Simulation summary

Task: estimate the r2SCAN+D3(BJ) result for ordered In0.75Ga0.25SbSe in Cm.
Answer: volume per atom 32.5 Å^3/atom

Task: estimate the optB88-vdW result for Ru2YP2 in I4/mmm.
Answer: volume per atom 16.0 Å^3/atom

Q: What does r2SCAN give for ZrSnPt6 in Fm-3m?
A: The volume per atom is 16.3 Å^3/atom.

Q: What does PBEsol give for ordered Ga1.5Al0.5NP in Cm (+0.75% uniaxial strain along [010])?
A: The volume per atom is 15.2 Å^3/atom.

Q: What does PBEsol give for Y2CN2O2 in P-3m1?
A: The volume per atom is 13.7 Å^3/atom.

Task: estimate the MACE-MPA-0 (machine-learned potential) result for Co2TbB2 in I4/mmm (remark: not the ground state).
Answer: volume per atom 11.9 Å^3/atom

Q: What does PET-OMAD-S (machine-learned potential) give for HgZn2PI3 in Pm?
A: The volume per atom is 31.8 Å^3/atom.

Task: estimate the r2SCAN+rVV10 result for Ni2Pt7 in P-31m (at 7.5 GPa).
Answer: volume per atom 14.0 Å^3/atom

Q: What does r2SCAN give for CuZr6P2 in P-62m?
A: The volume per atom is 18.9 Å^3/atom.

Q: What does PBEsol give for In2TlRbCl4 in P2/m (+3.6% biaxial strain in the (010) plane)?
A: The volume per atom is 33.2 Å^3/atom.

Q: What does r2SCAN give for HfSi4C5 in P3m1?
A: The volume per atom is 11.4 Å^3/atom.

Q: What does PET-OMAD-S (machine-learned potential) give for ScZrV2P2 in I4mm?
A: The volume per atom is 14.9 Å^3/atom.